* low-density a-InGaZnO$_4$ model with ρ = 5.53 g·cm⁻³, Zn atom (bonded to 5 O; 3.65 Å from the defect) at an O vacancy holding one H (charge +1; as H on metal; the missing O was bonded to 3 In and 1 Zn; nearest metals In at 1.8 Å, In at 2.5 Å, In at 2.8 Å, In at 2.9 Å and Zn at 3.0 Å): r²SCAN (remark: such values missed their lab check; a learned potential made the glass) nuclear quadrupole coupling constant C_Q of ⁶⁷Zn -4.7 MHz, asymmetry η$_Q$ of the quadrupole coupling tensor 0.15